Computed values

TaV2NbSi4 (Pmmm), at 4 GPa; GGA-PBEsol; cell volume per atom 14 A^3/atom
MnSrSbF (P4/nmm), +0.75% biaxial strain in the (001) plane; GGA-PBEsol; cell volume per atom 21 A^3/atom
ScB5N6 (P3m1); r2SCAN+D3(BJ); crystal density 2.416 g/cc; mean nearest-neighbour distance 1.546 Å; a 2.560 Å; lattice constant c 22.16 Å; average distance from the Sc site to its 3 nearest neighbors 1.883 Å
Sn2Au3Co3 (R3m), at 4 GPa; LDA; a 4.071 Å; lattice constant c 26.40 Å; crystal density 13.22 g/cc; mean nearest-neighbour distance 2.530 Å; smallest first-neighbour distance of tin 2.526 Å; maximum first-shell bond length around tin 2.978 Å